1. Zr2GeBiTe2 (space group P-4m2): rev-vdW-DF2 (remark: without LO-TO splitting) highest-frequency Γ mode without LO–TO splitting 204 cm-1
2. CaLiGa3 (space group I-4m2): PBEsol (remark: without LO-TO splitting) highest-frequency Γ mode without LO–TO splitting 378 cm-1